Calculated properties

At the DFT (PBEsol) level, ZrTiCl2F2 [P-6m2] (1/1 superlattice) (remark: doubtful) shows a magnetic moment per atom of 0.31 μB per atom.
According to DFT (r2SCAN), Mn2Cu2Cd2AlIn [P4mm] (1/1 superlattice) has a magnetic moment per atom of 0.85 μB per atom.